compound; symmetry; case; theory; remark; result
SiH₂CH₃* on Si-terminated Mo₃Si(110) precovered by N(CH₃)₂* at 3.7 nm⁻²; -; slab area 1.35 × 10⁻¹⁴ cm² per cell; rev-vdW-DF2; "this method missed its lab check on clean surfaces; the layer rearranges into a higher form than its reference, and a lower one may exist; the search may have missed a lower arrangement of the layer"; "ΔEf (vs. CH₄(g), SiH₄(g), H₂(g)) -0.66 eV; coverage-induced change in adsorption energy from the clean surface (positive if weaker) 0.41 eV"
arsenic triselenide; C2/m; Pb-on-As substitution (PbAs), 4i lattice site bonded to 3 Se, mean bond length 2.47 Å, formation energies referenced to the elements in their standard phases; rev-vdW-DF2 with HSE06 band edges; not checked against measurements; "midgap formation energy -0.47 eV; most stable charge state with the Fermi level at midgap -1 e"
clean (101̄0)-oriented AlN surface; -; "surface Al atom (bonded to 3 N, and to C of the adsorbate; 0.1 Å above the adsorbate-free surface's top heavy atom) beside reacted AlMe2(OiPr) (split into C4H10AlO (on Al and N) and CH3 (on Al)), 0.59 nm⁻² coverage"; r²SCAN on r²SCAN+rVV10 geometries; other products may be lower; "Bader charge on Al in the ground state 2.37 e; q_Bader(Al) with the core hole (hole charge included) 2.57 e"
low quartz (silica); -; Hf-S pair (HfSi–SO), charge +3, spin 1/2, about C1 symmetry, nucleus: S with 1 O at 1.58 Å and 1 Si at 2.34 Å, part of the defect and with the most spin; r²SCAN on HSE06 geometries; the sign means little, as η is near 1; ³³S nuclear quadrupole coupling constant 35.9 MHz